Compound & Symmetry & Case & Method & Result \\
\hline
ZrHf$_{3}$Se$_{3}$Te$_{5}$ & No. 156 & P = 2 GPa & HSE06+D3(BJ) & calculated band gap 0.00 eV \\
Nb-Co compound Nb$_{2}$Co & No. 164 & (0001) in-plane biaxial strain of -1% & SevenNet-0 (machine-learned potential) & energy relative to the unstrained cell 1.788 meV/atom; mean in-plane stress, positive in tension -1.861 GPa \\